{"formula": "Mn substituting for Si at the (110) twin boundary in MnP-type NiSi", "case": "one solute atom per 0.68 nm²", "xc": "RPBE", "remark": "not checked against measurements", "minimum segregation energy over all sites, relative to a substitutional site in bulk NiSi (negative if bound) [eV]": -0.73}